V6IrGe [Pm-3]
functional: r²SCAN
magnetic moment: 0.0 μB per atom

RuBe₄Cd₃Sn₈P₁₆ [P1]
functional: r2SCANh
magnetic moment: 0.0 μB per atom

TiNiAs₂ [P3̄m1]
functional: r²SCAN
magnetic moment: 0.0 μB per atom

Na₁₅Ba₁₂MoAs₁₆ [Cm]
functional: r2SCAN+rVV10
remark: the magnetic order is undecided
magnetic moment: 0.1 μB per atom

Bi₁₁MnF₃₆ [C2]
functional: r2SCAN0
remark: the magnetic order is undecided
magnetic moment: 0.1 μB per atom

Th₆MnTl₂ [P6̄2m]
functional: revTPSS
magnetic moment: 0.0 μB per atom

Li₂SnN₂ [I4̄2d]
functional: r²SCAN
magnetic moment: 0.0 μB per atom

UZr₂N₃ [C2/m]
functional: r²SCAN
magnetic moment: 0.0 μB per atom

NaSrBi₂ [P4/mmm]
functional: r2SCAN+rVV10
magnetic moment: 0.0 μB per atom

Ga₁₅BN₁₆ [Im3̄m]
functional: r2SCANh
magnetic moment: 0.0 μB per atom

Sr₃Ga₂O₆ [P2₁]
functional: r2SCAN+rVV10
magnetic moment: 0.0 μB per atom

Ta₅Ni [C2/m]
functional: r²SCAN
magnetic moment: 0.0 μB per atom

Hf₂₄InSi₁₅ [Imm2]
functional: r²SCAN
magnetic moment: 0.0 μB per atom

LiAlCl4 [P21/c]
functional: r²SCAN
magnetic moment: 0.0 μB per atom

Sc₂PtGe [Amm2]
functional: r²SCAN
magnetic moment: 0.0 μB per atom

Sc₄CuGa₃ [R3̄m]
functional: r²SCAN
magnetic moment: 0.0 μB per atom

Sc₄In₂C [I4/mmm]
functional: r²SCAN
remark: the magnetic order is undecided
magnetic moment: 0.1 μB per atom

Hg3BeTe4 [P-43m]
functional: r2SCAN+rVV10
magnetic moment: 0.0 μB per atom

YWO₄Br [P1̄]
functional: HSE06
magnetic moment: 0.0 μB per atom

spinel manganese gallium oxide
functional: HSE06
magnetic moment: 0.0 μB per atom

Sc₂Pt₅Ga [Cmmm]
functional: r²SCAN
magnetic moment: 0.0 μB per atom

lead hexafluorozirconate [C2/m]
functional: r²SCAN
magnetic moment: 0.0 μB per atom

CsCu₃Te₃ [Cmcm]
functional: r²SCAN
magnetic moment: 0.0 μB per atom

YAsTe [Pnma]
functional: r2SCAN+D4
magnetic moment: 0.0 μB per atom